Computed values

LiSr2Fe2N3 [C2/c] was studied in GGA-PBE, where its max. atomic moment equals 1.84 μ_B, its μ_0M_s equals 0.00 T and its energetic preference for ferromagnetism over the lowest-lying alternative ordering equals -170 meV per magnetic atom.